Calculated properties

Q: What does DFT (r2SCAN) give for tetragonal Sr<sub>5</sub>Sn<sub>2</sub>Bi (I4/mcm)?
A: The mean Bader charge (Sr) is 1.28 e, the mean Bader charge (Sn) is -1.94 e and the mean Bader charge (Bi) is -2.16 e.